First-principles data

At the r2SCAN+rVV10 level, the cubic CuBr(110)/cubic AlAs(110) interface shows an ideal work of adhesion of 1.05 J/m², a minimum distance across the interface of 2.29 angstrom and a dipole-induced energy shift at the interface of -0.32 eV.
At the r2SCAN+rVV10 level, the orthorhombic Sr<sub>2</sub>PdO<sub>3</sub>(001)/rhombohedral Ba<sub>2</sub>NF(0001) interface shows an ideal work of separation (W<sub>sep</sub>) of 0.66 J/m², a minimum interfacial distance of 2.40 angstrom and a dipole-induced potential shift at the interface of -0.61 eV.
At the r2SCAN+rVV10 level, the O-terminated PdCoO<sub>2</sub>(0001)–Ce(001) interface (remark: this method failed its lab check) shows a separation work of 5.34 J/m², a work of adhesion (limited to the metal's work of cohesion) of 2.92 J/m² and a Young's contact angle of 0 degrees.
According to r2SCAN+rVV10, the cubic TiIr<sub>3</sub>(100)/scheelite-type SrZnF<sub>4</sub>(001) interface (remark: this method failed a lab check: work of separation) has an ideal work of separation (W<sub>sep</sub>) of 1.61 J/m².
At the r2SCAN+rVV10 level, the palmierite-type Ba<sub>3</sub>P<sub>2</sub>O<sub>8</sub>(0001)/hexagonal AlN(11-20) interface shows an ideal work of separation (W<sub>sep</sub>) of 0.66 J/m², a minimum interfacial distance of 1.91 angstrom and a dipole-induced potential shift at the interface of -3.34 eV.
According to r2SCAN+rVV10, Be(0001) on Co-ended CoSi(111) (FeSi structure) has a separation work of 2.95 J/m², a work of adhesion (limited to the metal's work of cohesion) of 2.95 J/m², a Young's contact angle of 61 degrees and a separation between the metal and substrate slabs of 1.37 angstrom.
According to r2SCAN+rVV10, the α-CdP<sub>2</sub>(010)/pyrochlore Gd<sub>2</sub>Ti<sub>2</sub>O<sub>7</sub>(100) interface has an ideal work of separation (W<sub>sep</sub>) of 0.73 J/m², a minimum interfacial distance of 2.16 angstrom and a dipole-induced potential shift at the interface of 0.08 eV.
According to r2SCAN+rVV10, the hexagonal MoS<sub>2</sub>(0001)/trigonal La<sub>2</sub>O<sub>2</sub>Se(0001) interface has an ideal work of separation (W<sub>sep</sub>) of 0.40 J/m², a minimum interfacial distance of 2.99 angstrom and a dipole-induced potential shift at the interface of 0.21 eV.
At the r2SCAN+rVV10 level, I41/a CaMoO4(001) on Pnma GeS(001) shows an ideal work of separation (W<sub>sep</sub>) of 0.28 J/m², a minimum interfacial distance of 2.93 angstrom and a dipole-induced potential shift at the interface of 0.32 eV.
At the r2SCAN+rVV10 level, P-3m1 La2O3(0001) on P21/m Bi2In4S9(101) shows an ideal work of separation (W<sub>sep</sub>) of 0.51 J/m², a minimum interfacial distance of 2.09 angstrom and a dipole-induced potential shift at the interface of 0.35 eV.
At the r2SCAN+rVV10 level, the C-terminated W<sub>2</sub>C(110)–Ga(010) interface shows a separation work of 2.05 J/m², a work of adhesion (limited to the metal's work of cohesion) of 2.05 J/m², a Young's contact angle of 57 degrees and a separation between the metal and substrate slabs of 1.87 angstrom.
At the r2SCAN+rVV10 level, the C15 PrMg<sub>2</sub>(110)/orthorhombic K<sub>2</sub>Se<sub>3</sub>(100) interface (remark: this method failed a lab check: work of separation) shows an ideal work of separation (W<sub>sep</sub>) of 2.50 J/m².
At the r2SCAN+rVV10 level, P63/mmc Hf(0001) on P63/mmc Na3Sb(0001) (remark: this method failed a lab check: work of separation) shows an ideal work of separation (W<sub>sep</sub>) of 1.07 J/m².
According to r2SCAN+rVV10, the cubic SrHg(100)/cubic HfN(100) interface has an ideal work of separation (W<sub>sep</sub>) of 1.42 J/m², a minimum interfacial distance of 2.81 angstrom and a contact potential difference of 1.75 eV.
According to r2SCAN+rVV10, the delafossite PtCoO<sub>2</sub>(0001)/orthorhombic SrCaGe(001) interface (remark: this method failed a lab check: work of separation) has an ideal work of separation (W<sub>sep</sub>) of 3.89 J/m².
According to r2SCAN+rVV10, the baddeleyite-type HfO<sub>2</sub>(−111)–Nb(110) interface (remark: this method failed a lab check: a work of adhesion's change between two substrates) has a separation work of 1.92 J/m², a work of adhesion (limited to the metal's work of cohesion) of 1.92 J/m² and a Young's contact angle of 103 degrees.
At the r2SCAN+rVV10 level, the trigonal Si<sub>3</sub>N<sub>4</sub>(10-10)/rhombohedral BaTiO<sub>3</sub>(11-20) interface shows an ideal work of separation (W<sub>sep</sub>) of 2.77 J/m², a minimum interfacial distance of 1.68 angstrom and a dipole-induced potential shift at the interface of 3.52 eV.
At the r2SCAN+rVV10 level, the tetragonal Dy<sub>2</sub>O<sub>2</sub>Te(101)/rhombohedral AgInO<sub>2</sub>(11-20) interface shows an ideal work of separation (W<sub>sep</sub>) of 1.30 J/m², a minimum interfacial distance of 2.19 angstrom and a dipole-induced potential shift at the interface of -1.67 eV.
According to r2SCAN+rVV10, F-43m CdSe(110) on F-43m AlAs(100) has an ideal work of separation (W<sub>sep</sub>) of 0.96 J/m², a minimum interfacial distance of 2.44 angstrom and a dipole-induced potential shift at the interface of -0.83 eV.
At the r2SCAN+rVV10 level, Im-3m Ta(100) on Pnma Ni3B(001) shows an ideal work of separation (W<sub>sep</sub>) of 5.45 J/m², a minimum interfacial distance of 2.28 angstrom and a contact potential difference of -1.32 eV.
At the r2SCAN+rVV10 level, AuSe (2L) (remark: this method failed a lab check: work of separation) shows a work of adhesion (W<sub>ad</sub>) of 0.405 J/m².
According to r2SCAN+rVV10, P63mc MoN(11-20) on R-3 MgTiO3(01-12) (remark: this method failed a lab check: work of separation) has an ideal work of separation (W<sub>sep</sub>) of 2.80 J/m².
At the r2SCAN+rVV10 level, the rhombohedral MgAl<sub>2</sub>Se<sub>4</sub>(0001)/rhombohedral LaAlO<sub>3</sub>(0001) interface shows an ideal work of separation (W<sub>sep</sub>) of 0.28 J/m², a minimum interfacial distance of 3.17 angstrom and a dipole-induced potential shift at the interface of 0.00 eV.
At the r2SCAN+rVV10 level, F-43m CdTe(110) on C2/m Lu2Si2O7(010) shows an ideal work of separation (W<sub>sep</sub>) of 0.66 J/m², a minimum interfacial distance of 2.29 angstrom and a dipole-induced potential shift at the interface of 1.82 eV.
At the r2SCAN+rVV10 level, the LaPO<sub>4</sub>(010)–Au(111) interface (remark: this method failed a lab check: a work of adhesion's change between two substrates) shows a separation work of 0.51 J/m², a work of adhesion (limited to the metal's work of cohesion) of 0.51 J/m² and a Young's contact angle of 126 degrees.
At the r2SCAN+rVV10 level, the monoclinic HfS<sub>3</sub>(001)/trigonal Li<sub>2</sub>ZrF<sub>6</sub>(10-10) interface shows an ideal work of separation (W<sub>sep</sub>) of 0.25 J/m², a minimum interfacial distance of 2.87 angstrom and a dipole-induced potential shift at the interface of -0.03 eV.
At the r2SCAN+rVV10 level, the cubic YSe(100)/orthorhombic Cu<sub>3</sub>Sn(001) interface shows an ideal work of separation (W<sub>sep</sub>) of 1.42 J/m², a minimum interfacial distance of 2.92 angstrom and a contact potential difference of -1.77 eV.
According to r2SCAN+rVV10, the orthorhombic SrCaSn(001)/loellingite FeAs<sub>2</sub>(010) interface has an ideal work of separation (W<sub>sep</sub>) of 1.37 J/m², a minimum interfacial distance of 2.70 angstrom and a dipole-induced potential shift at the interface of -2.48 eV.
At the r2SCAN+rVV10 level, the orthorhombic BaTiO<sub>3</sub>(100)/tetragonal Zn<sub>3</sub>P<sub>2</sub>(001) interface shows an ideal work of separation (W<sub>sep</sub>) of 0.95 J/m², a minimum interfacial distance of 1.95 angstrom and a dipole-induced potential shift at the interface of -2.32 eV.
At the r2SCAN+rVV10 level, Cmcm Hf3AlN(001) on Pm-3m ScPd3(111) shows an ideal work of separation (W<sub>sep</sub>) of 3.68 J/m², a minimum interfacial distance of 2.38 angstrom and a contact potential difference of -0.54 eV.
According to r2SCAN+rVV10, the C54-type TiSi<sub>2</sub>(010)–Bi(0001) interface has a separation work of 0.87 J/m², a work of adhesion (limited to the metal's work of cohesion) of 0.62 J/m², a Young's contact angle of 0 degrees and a separation between the metal and substrate slabs of 2.06 angstrom.
According to r2SCAN+rVV10, the tetragonal CdZnTe<sub>2</sub>(100) [zincblende (110)]/cubic GaP(110) interface has an ideal work of separation (W<sub>sep</sub>) of 0.53 J/m², a minimum interfacial distance of 2.49 angstrom and a dipole-induced potential shift at the interface of -0.30 eV.